Task: estimate the revPBE result for trigonal GeSb₄Te₄ (P-3m1).
Answer: calculated E_LUMO − E_HOMO 0.000 eV

Q: What does PBE give for a neutral palladium vacancy defect (VPd) in orthorhombic PtPdGeSi (Pmc2₁) (32 atoms per supercell)?
A: The mean outward displacement of first-shell atoms from the defect site is -0.084 Å and the maximum host-atom displacement Δr_max is 0.283 Å.

Q: What does LDA give for the (0001) surface of ilmenite CdSnO3 (R-3) (19.7 Å film)?
A: The conduction band minimum below the vacuum level is 5.24 eV.

Q: What does HSE06@PBE give for the (10-10) surface of wurtzite MgSe (P63mc) (14.6 Å film)?
A: The ionization potential (IP) is 6.87 eV.

Q: What does PBEsol give for orthorhombic MgZnSnO₄ (Imma) (remark: doubtful)?
A: The harmonic mean of the directional hole effective masses is 2.165 m_e.

Task: estimate the MS2 result for the (010) surface of Ga4PAs3 (Cm) (8.0 Å film) (remark: doubtful: it includes the strain energy of another functional's geometry).
Answer: surface energy per unit area 0.72 J m⁻²

Task: estimate the PET-MAD-S 1.6+D3(BJ) (machine-learned potential) result for orthorhombic MgZnCd₂F₈ (Immm).
Answer: ΔHf -2.84 eV/atom

Task: estimate the rev-vdW-DF2 result for the (100) surface of Ag2HgSiTe4 (I-42m) (15.7 Å film).
Answer: conduction band minimum below the vacuum level 4.70 eV

Task: estimate the PBEsol result for monoclinic Mg₂Cd₆Se₄TeS₃ (Cm).
Answer: harmonic mean of the directional hole effective masses 0.295 m_e and excess enthalpy over a mechanical mixture of Pm MgCd₃Se₂Te₂ and Pm MgCd₃Se₂S₂ -0.018 meV/atom

Task: estimate the WC result for the (10-10) surface of wurtzite CdSe (P6₃mc) (slab thickness = 14.9 Å).
Answer: ionization potential (IP) 5.74 eV
As measured, CdSe (wurtzite, P63mc) has an ionisation energy of 6.5 eV.

Task: estimate the HSE06@PBE result for the (100) surface of monoclinic GeSiN₂O (P2₁) (slab thickness = 9.6 Å).
Answer: calculated bandgap 4.41 eV

Task: estimate the HSE06 result for orthorhombic GaBNP (Pmn2₁).
Answer: calculated maximum bandgap in the neighbourhood of the Fermi energy 1.822 eV and calculated E_LUMO − E_HOMO 1.822 eV

Q: What does rev-vdW-DF2 give for a 2D form of trigonal CoCl₂ (P-3m1) (layer number N = 1)?
A: The maximum local spin moment is 2.482 Bohr magnetons.

Task: estimate the PBE result for tantalum-site niobium (NbTa) in AlB2-type TaB₂ (x_Nb = 25%).
Answer: density of states N(E) averaged over approximately EF ± 0.4 eV 0.329 states/eV per atom

Q: What does r²SCAN+rVV10 give for the (11-20) surface of trigonal MoSiC₂ (P3m1) (slab thickness = 6.2 Å) (remark: doubtful: it includes the strain energy of another functional's geometry)?
A: The surface energy per unit area is 2.24 J m⁻².

Task: estimate the r2SCAN result for the (10-10) surface of hexagonal ZrN (P6₃/mmc) (slab thickness = 5.5 Å).
Answer: electron work function 3.63 eV
In experiments on ZrN (Fm-3m), the work function is 3.9 eV.

Q: What does PBEsol give for trigonal Sn₂Ge₃Si₇ (P3m1) (remark: doubtful)?
A: The density of states N(E) averaged over approximately EF ± 0.4 eV is 0.112 states/eV per atom.

Q: What does HSE03 give for a neutral iron vacancy defect (VFe) in spinel FeCr₂O₄ (28 atoms per supercell)?
A: The total spin moment per cell is 10 Bohr magnetons and the maximum local spin moment is 3.831 Bohr magnetons.

Task: estimate the HSE06@PBE result for the (100) surface of orthorhombic HfSnO₄ (Cmmm) (slab thickness = 10.1 Å).
Answer: calculated smallest valence-to-conduction band gap at the same k-point 2.936 eV

Task: estimate the r2SCAN result for the (110) surface of tetragonal CoNi₄Al₅ (P4/mmm) (slab thickness = 6.0 Å).
Answer: electron work function 4.84 eV

Task: estimate the PBEsol result for a neutral tellurium vacancy defect (VTe) (next to 4 Te and 2 Zr) in a sheet of ZrTe₅ (zirconium-rich, 36 atoms/cell) (remark: doubtful: it includes the strain energy of another functional's geometry).
Answer: defect formation energy 1.28 eV

Task: estimate the WC result for the (110) surface of tetragonal MnPdNiAl (P4mm) (slab thickness = 8.3 Å).
Answer: magnetization M 1.11 μB per atom

Task: estimate the PBEsol result for cobalt-site copper (CuCo) in tetragonal CaCo₂As₂ (I4/mmm) (substitution level 1/10).
Answer: density of states N(E) averaged over approximately EF ± 0.4 eV 0.662 states/eV per atom, spin polarization ratio near the Fermi energy -1.63 %, total spin moment per cell 5.316 Bohr magnetons and maximum local spin moment 0.607 Bohr magnetons

Q: What does LDA give for a neutral nitrogen vacancy defect (VN) in trigonal InGaNAs (P3m1) (36 atoms per supercell)?
A: The density of states N(E) averaged over approximately EF ± 0.4 eV is 0.157 states/eV per atom.

Task: estimate the PBE result for a thin (110)-oriented layer of NaLaO₂ (around 8 Å in thickness).
Answer: conduction band minimum below the vacuum level 1.69 eV

Task: estimate the revPBE result for orthorhombic YAlSc₈N₁₀ (Cmmm) (remark: doubtful: it includes the strain energy of another functional's geometry).
Answer: excess enthalpy over a mechanical mixture of I4/mmm YSc₄N₅ and I4/mmm AlSc₄N₅ 23.48 meV/atom

Q: What does PBEsol give for the (100) surface of R-Nb₂O₅ (slab thickness = 12.9 Å)?
A: The nearest-neighbor distance averaged over all atoms is 1.865 Å, the z_max − z_min of the slab's atomic positions is 10.97 Å and the shortest interatomic contact is 1.791 Å.

Task: estimate the PET-MAD-S 1.6 (machine-learned potential) result for the (010) surface of monoclinic SnGe₄Se₂Te₃ (Cm) (slab thickness = 4.1 Å).
Answer: surface energy per unit area 0.22 J m⁻²

Q: What does PBEsol give for the (010) surface of orthorhombic ordered W₀.₂Mo₀.₈ (Fmmm) (slab thickness = 8.9 Å)?
A: The electron work function is 4.75 eV.

Q: What does SevenNet-l3i5+D3(BJ) (machine-learned potential) give for a 2D form of rhombohedral WSSe (R3m) (3 layers thick)?
A: The cleaving energy is 0.61 J m⁻².

Task: estimate the PBE result for the (0001) surface of trigonal MoGaSi (P3₂12) (slab thickness = 11.0 Å).
Answer: density of states N(E) averaged over approximately EF ± 0.2 eV 0.678 states/eV per atom

Q: What does PBE give for the (11-20) surface of AlB2-type YSi₂ (slab thickness = 10.2 Å) (remark: doubtful: it includes the strain energy of another functional's geometry)?
A: The surface energy per unit area is 0.57 J m⁻².